crystal	space group	functional	result
Pt8Ga2Sb	C2/m	r²SCAN	electronic density of states at the Fermi level N(EF) 0.46 per eV per atom
monoclinic F6SrTl2Zn	C2/m	r²SCAN shifted to the HSE06 gap	RI (long-wavelength limit) 1.73; ε_inf 3.01; real refractive index (589 nm) 1.76; Δn (long-wavelength limit) 0.008; refractive-index anisotropy at 589 nm 0.009; Abbe number Vd 35
SrLa5Au6	Cmmm	r²SCAN	D(EF) with spin-orbit interaction 0.74 per eV per atom
tetragonal Au2InLa3	P4/mmm	r²SCAN	bulk modulus 64 GPa